DFT results

With LDA, we obtain for HfMoCN(112̄0) surface in P3m1, #156 (4.5 Å film) (remark: doubtful: it includes the strain energy of another functional's geometry) a surface energy of 3.25 J/m2.
With PBEsol, we obtain for a neutral C vacancy defect (VC) in Hf₃CN₂ in C2/m, #12 (30-atom cell, from the pure elements) a formation energy of 1.95 eV.
With rev-vdW-DF2, we obtain for TaWS₄ in P3̄m1, #164 a density of states within about 0.4 eV of the Fermi level of 0.332 states/eV per atom.
With MACE-MPA-0+D3(BJ) (machine-learned potential), we obtain for Al5P2As3 in R3m a lowest optical phonon at the zone centre (negative if imaginary) of 55.61 cm⁻¹.